A substitutional calcium impurity at the gadolinium site in GdAl2Si2 in P-3m1, No. 164 (1/6 substitution) was studied in GGA-PBEsol, where its density of states within about 0.4 eV of the Fermi level equals 0.648 states/eV per atom, its spin polarisation near the Fermi level equals -54.24 %, its net spin moment of the cell equals 35.1 μB and its largest spin moment on one atom equals 6.971 μB. Within r2SCAN+SOC, Ti2TaW2N5 in P3m1, No. 156 is found to have a density of states within about 0.4 eV of the Fermi level of 0.417 states/eV per atom. Within MS-PBEl, Pt4Ni8Al11Ga in I4/mmm, No. 139 is found to have a density of states within about 0.4 eV of the Fermi level of 0.397 states/eV per atom. Within HSE, V substituting for Nb (12-fold site) in Be2Nb3 in P4/mbm (1 in 18) is found to have a density of states within about 0.4 eV of the Fermi level of 0.767 states/eV per atom.